{"formula": "4H-SiC", "sg": "P6₃mc", "case": "V_C–V_Si complex, 4H polytype, charge 0, spin 1, on the hexagonal site of Si and the quasi-cubic site of C, about Cs symmetry, nucleus: C with 4 Si at 1.88 to 1.91 Å, 2.97 Å from the atom with the most spin, mean of 2 alike", "xc": "HSE06", "remark": "the ground state is unsure", "principal ¹³C hyperfine value (smallest in size) [MHz]": 4.85, "principal ¹³C hyperfine value (middle in size) [MHz]": 4.97, "principal ¹³C hyperfine value (largest in size) [MHz]": 9.55, "core-polarization part of the isotropic ¹³C hyperfine coupling [MHz]": -1.45}